Calculated properties

perovskite-type RbNbO3 (Amm2) / PBE / E_form: -2.4 eV/atom
Tl2SeBr4 (I4/mmm) / r²SCAN+rVV10 / E_form: -0.6 eV/atom
CaBe(CO3)2 (C2) / HSE06 / E_form: -2.1 eV/atom
VCrBeB2 (P4_2/mnm), no spin / r2SCAN / E_form: -0.4 eV/atom
ScNbN2 (P6_3/mmc) / LDA / E_form: -2.1 eV/atom
rock-salt lanthanum monotelluride (Fm-3m) / r²SCAN+rVV10 / E_form: -1.8 eV/atom [observed: formation enthalpy -279.2 kJ/mol (298 K, Knudsen effusion mass spectrometry)]
strontium metasilicate (Pbcm) / r²SCAN+rVV10 / E_form: -3.3 eV/atom [observed: SrSiO3 (C2/c): formation enthalpy -390.6 kcal/mol]
Na3GaP2 (Ibam) / r²SCAN+rVV10 / E_form: -0.5 eV/atom
GaTeI (Pnnm) / r2SCAN / E_form: -0.5 eV/atom
Ce3Si2 (P4/mbm) / r2SCAN / E_form: -0.6 eV/atom
MgNi2Cl6 (Fdd2) / r²SCAN+U / E_form: -1.4 eV/atom
Zr2CuCd (Fm-3m) / PBE / E_form: 0.0 eV/atom
CoBeSi (P4/nmm), no spin / r2SCAN / E_form: -0.2 eV/atom
rock-salt EuTe (Fm-3m) / PBE / E_form: -1.7 eV/atom [observed: formation enthalpy -389.9 kJ/mol]
zinc-blende indium monobismuthide / r2SCAN / E_form: -0.1 eV/atom
AuSBr7 (Cm) / r²SCAN+rVV10 / E_form: -0.1 eV/atom
strontium calcium orthosilicate (Pnma) / r2SCAN / E_form: -3.3 eV/atom
NbPtB (Cmcm) / r2SCAN / E_form: -0.8 eV/atom
aluminium antimonide (I-43d) / r²SCAN+rVV10 / E_form: -0.1 eV/atom [observed: AlSb (F-43m): formation enthalpy -50.4 kJ/mol (298 K)]
Na3Tm5Ag2Te10 (P-3m1) / HSEsol / E_form: -1.3 eV/atom
Pd3Te4 (R-3m) / vdW-DF-cx / E_form: -0.3 eV/atom
CsCr2F6 (Fd-3m) / PBE / E_form: -2.6 eV/atom
caesium magnesium phosphate (P2_1/c) / r2SCAN / E_form: -2.7 eV/atom
orthorhombic cobalt ditelluride (Pnnm) / PBE / E_form: -0.2 eV/atom [observed: formation enthalpy -19.5 kcal/mol, or -0.282 eV/atom (measured at 603-723 K, corrected to 298 K with estimated heat capacity change, emf cell)]